DFT results

| crystal | theory | elastic stiffness c44 [GPa] | Poisson's ratio (Voigt–Reuss–Hill average) |
|---|---|---|---|
| rhombohedral Bi2Se3 | revPBE+D3(BJ) | 40.89 | 0.241 |